Compound; Symmetry; Method; Result
BiAlBr6; P-1; HSE06; theoretical minimum direct energy gap 3.64 eV
Sn6SiO8; F-43m; HSE06; "theoretical minimum direct energy gap 2.62 eV; D_calc 5.16 g/cm3; decomposition energy (negative if stable) 53 meV atom⁻¹"